Simulation summary

Calculations on CHCF* → CCF* + H* on Ir(100) with RPBE//rev-vdW-DF2 (remark: not checked against measurements) yield a ΔE$_{rxn}$ (species adsorbed separately) of 0.50 eV. With DD-r2SCAN, we obtain for Al on C's site next to interstitial C in C in Fd-3m (in its lowest form at each charge) a minimum principal component of the elastic dipole tensor for q = 0 (positive = expansive) of 25.5 eV, a second-largest principal component of the elastic dipole tensor for charge state 0 (positive if the defect expands the lattice) of 56.1 eV and an elastic dipole tensor, max. principal value (q = 0, > 0 for expansion) of 85.7 eV. With r2SCAN on r2SCAN+rVV10 geometries, we obtain for a C atom (bonded to 2 H, C and Ga; C-C 1.53 Å, C-Ga 2.05 Å; one of 2 alike) of intact adsorbed GaEt3 on uncovered (0001) face of cobalt (coverage = 1.19/nm2) (remark: at best metastable, as a reacted form is lower) an atoms-in-molecules (AIM) charge on C in the ground state of -0.40 e, a Bader charge of C with the core hole (hole charge included) of -1.17 e and a Bader electron gain ΔN of the adsorbate in response to core ionization (overestimates the transferred charge) of 0.58. Calculations on an In atom (neighbours O at 2.08, 2.10, 2.21, 2.22, 2.30 and 2.33 Å; nearest metal Zn at 2.97 Å; 2.53 Å from the defect) at an O vacancy (charge +2; the missing O was bonded to 3 In and 1 Zn; nearest metals In at 2.0 Å, Zn at 2.4 Å, In at 2.5 Å, In at 2.6 Å and Zn at 3.2 Å) in amorphous indium-zinc oxide (2:1 In:Zn) with r2SCAN ΔSCF (remark: not checked against measurements; a learned potential made the glass; without the cell's charged background, about 0.2 eV higher per unit of positive charge) yield an In 3d BE shift vs. mean In BE of the defect-free film of 0.24 eV.